free-standing Hf0.5Zr0.5O2 slab (parent phase: monoclinic P21/c, orientation: (111), cation layers: 5), alternating Hf and Zr planes, 3 HCl adsorbed per 49 Å² cell on each surface | one-shot HSE06 on r2SCAN+rVV10 orbitals and geometries (remark: this method missed its lab check; sensitive to the arrangement of H; the k-mesh can miss a band edge) | ionisation energy I from bulk Ev at the face with higher E_vac: 9.82 eV | bulk-referenced ionization potential on the side with the lower vacuum level: 8.97 eV
a free-standing (111) film of 8 cation layers cut from polar orthorhombic (Pca21) ZrO2, polar axis c, with 4 × (O replaced by 2 F) on each face per 46 Å² cell | one-shot HSE06 on r2SCAN+rVV10 orbitals and geometries (remark: not checked against measurements; the k-mesh can miss a band edge) | ionization potential of the positively poled surface: 8.14 eV | E_vac − E_VBM at the negative polar surface: 10.03 eV | electron affinity χ of the positively poled surface: 3.90 eV | electron affinity (negative polarization face): 5.79 eV | calculated energy band gap (counting any surface states): 4.2 eV
unsupported (110) nanosheet comprising 10 cationic layers of orthorhombic Pca21-HfO2, polar axis along c, clean surfaces | one-shot HSE06 on r2SCAN+rVV10 orbitals and geometries (remark: this method missed its lab check; the k-mesh can miss a band edge) | average bulk-referenced IP of the two surfaces: 7.00 eV